Compound; Symmetry; Method; Result
LaScCu3; Cmcm; DFT-r2SCAN; "nearest-neighbour Cu–Cu distance 2.49 Å; nearest-neighbour Sc–Cu distance 2.73 Å; nearest-neighbour La–Cu distance 3.06 Å"
Li3Ce2NpS6; C2/m; DFT-r2SCAN; "nearest-neighbour Li–S distance 2.75 Å; nearest-neighbour Np–S distance 2.81 Å; nearest-neighbour Ce–S distance 2.85 Å"
AcCm3(PO4)4; Cm; DFT-r2SCAN; "nearest-neighbour P–O distance 1.54 Å; minimum Cm–O interatomic distance 2.38 Å; nearest-neighbour Ac–O distance 2.46 Å"
TmOCl; R-3m; r²SCAN+rVV10; "nearest-neighbour Tm–O distance 2.21 Å; nearest-neighbour Tm–Cl distance 2.74 Å"
MoBi2S; C2/m; r²SCAN+rVV10; "nearest-neighbour Mo–S distance 2.37 Å; nearest-neighbour Mo–Bi distance 2.94 Å; nearest-neighbour Bi–Bi distance 3.01 Å"
BaNbO(IO3)5; Cc; DFT-r2SCAN; "nearest-neighbour Nb–O distance 1.74 Å; nearest-neighbour I–O distance 1.78 Å; nearest-neighbour Ba–O distance 2.62 Å"
Hf6Si2P; P-62m; DFT-r2SCAN; "nearest-neighbour Hf–P distance 2.60 Å; nearest-neighbour Hf–Si distance 2.73 Å"
FeCo6; R-3m; DFT-r2SCAN; "nearest-neighbour Co–Co distance 2.40 Å; nearest-neighbour Fe–Co distance 2.43 Å"
C18H15BrO3; P21; r²SCAN+rVV10; "nearest-neighbour C–H distance 1.08 Å; nearest-neighbour C–O distance 1.20 Å; nearest-neighbour C–C distance 1.34 Å; nearest-neighbour C–Br distance 1.90 Å"
HfNi15; P4/mmm; DFT-r2SCAN; "nearest-neighbour Ni–Ni distance 2.44 Å; nearest-neighbour Hf–Ni distance 2.51 Å"
Ba2(BO3)Cl; P-3m1; DFT-r2SCAN; "nearest-neighbour B–O distance 1.39 Å; nearest-neighbour Ba–O distance 2.57 Å; nearest-neighbour Ba–Cl distance 3.27 Å"
Nb4RhPt3; C2/m; DFT-r2SCAN; "nearest-neighbour Nb–Nb distance 2.79 Å; nearest-neighbour Pt–Pt distance 2.81 Å; nearest-neighbour Rh–Pt distance 2.81 Å"
MnVO4; C2/m; r²SCAN+U; "nearest-neighbour V–O distance 1.62 Å; nearest-neighbour Mn–O distance 1.89 Å"
CrPSeS3; C2/m; r²SCAN+rVV10; "nearest-neighbour P–S distance 2.03 Å; nearest-neighbour P–Se distance 2.24 Å; nearest-neighbour Cr–S distance 2.40 Å"
Sr2Cu2Ga; Immm; DFT-r2SCAN; "nearest-neighbour Cu–Ga distance 2.51 Å; nearest-neighbour Sr–Cu distance 3.24 Å"
AuNb2Se4; P3m1; r²SCAN+rVV10; "nearest-neighbour Au–Se distance 2.43 Å; nearest-neighbour Nb–Se distance 2.59 Å"
CuAu2; I4/mmm; DFT-r2SCAN; nearest-neighbour Cu–Au distance 2.68 Å
CoIrZn6; Pmm2; DFT-r2SCAN; "nearest-neighbour Zn–Zn distance 2.53 Å; nearest-neighbour Co–Zn distance 2.54 Å; nearest-neighbour Ir–Zn distance 2.61 Å"
TiTaTe4; P2/m; r²SCAN+rVV10; "nearest-neighbour Ti–Te distance 2.77 Å; nearest-neighbour Ta–Te distance 2.78 Å"
Zr3Ru2Pt; P4/mmm; DFT-r2SCAN; "nearest-neighbour Zr–Ru distance 2.82 Å; nearest-neighbour Zr–Pt distance 2.89 Å"
Y5Co2Au2; P-1; DFT-r2SCAN; "nearest-neighbour Co–Co distance 2.17 Å; nearest-neighbour Y–Co distance 2.87 Å; nearest-neighbour Y–Au distance 2.93 Å"
Rb2WI6; I4/m; r²SCAN+U+rVV10; "nearest-neighbour W–I distance 2.76 Å; nearest-neighbour Rb–I distance 3.75 Å"
Ac(CN2)I; P21/m; DFT-r2SCAN; "nearest-neighbour C–N distance 1.22 Å; nearest-neighbour Ac–N distance 2.68 Å; nearest-neighbour C–I distance 3.40 Å"
Sr3Au2In; P4/mmm; DFT-r2SCAN; "nearest-neighbour Sr–Au distance 3.30 Å; nearest-neighbour Sr–In distance 3.51 Å"